* tin tetrafluoride (SnF$_4$) [I4/mmm], (001) surface plane, a half-occupied layer of F termination above SnF$_2$: r²SCAN+rVV10 cleavage energy 35.9 meV/Å², tensile surface stress averaged over directions -0.4 N/m